DFT results

Calculations on the SiO$_{2}$–TaV interface with r2SCAN with HSE06 band edges (remark: a learned potential made the glass; doubtful) yield a Schottky barrier to the valence band of 5.081 eV. With a dielectric-dependent hybrid + SOC, we obtain for β-Al1.5In0.25Ga0.25O3/β-Al0.5Ga1.5O3 on β-Al1.5In0.25Ga0.25O3(001) a CBO (β-Al$_{0.5}$Ga$_{1.5}$O$_{3}$ − β-Al$_{1.5}$In$_{0.25}$Ga$_{0.25}$O$_{3}$) of -0.464 eV, a calculated band gap E$_{g}$ of β-Al$_{1.5}$In$_{0.25}$Ga$_{0.25}$O$_{3}$ of 6.341 eV and a calculated band gap E$_{g}$ of β-Al$_{0.5}$Ga$_{1.5}$O$_{3}$ of 5.608 eV. Calculations on P-3m1 La2O3(01-11) on R-3 ZnSnF6(01-12) with r2SCAN+rVV10 with HSE06 band edges yield a VBO (La$_{2}$O$_{3}$ − ZnSnF$_{6}$) of 3.72 eV and a CBO (La$_{2}$O$_{3}$ − ZnSnF$_{6}$) of 2.67 eV. With r2SCAN+rVV10, we obtain for cubic CuAu$_{3}$(111) on a rhombohedral ZnGeO$_{3}$(0001) substrate a minimum distance across the interface d$_{min}$ of 2.68 Å and an interface dipole barrier of 0.15 eV. Calculations on hexagonal YSi$_{2}$(10$\bar{1}$0) on a cubic NiO(100) substrate with r2SCAN+rVV10 yield a minimum distance across the interface d$_{min}$ of 1.84 Å and an interface dipole barrier of 1.39 eV. Calculations on crystalline W3AlC4 on amorphous HfO2 with 7 O/nm² between them with r2SCAN (remark: a learned potential made the glass; this method failed its lab check) yield an effective work function of the metal on the dielectric of 4.279 eV. With r2SCAN with HSE06 band edges, we obtain for a CaSi/Cd$_{2}$SeTe(110) Schottky contact (remark: this method failed a lab check: a barrier's change between two contacts on one III–V crystal; this method failed a lab check: a barrier's change between two nitrides or other such compounds on Si or Ge) a Schottky barrier to the conduction band of -0.61 eV and a Schottky barrier to the valence band of 1.71 eV. With r2SCAN+rVV10 with HSE06 band edges, we obtain for P63mc ZnO(0001)A on P-6c2 BaTiSi3O9(0001) a VBO (ZnO − BaTiSi$_{3}$O$_{9}$) of 1.20 eV and a CBO (ZnO − BaTiSi$_{3}$O$_{9}$) of -1.34 eV.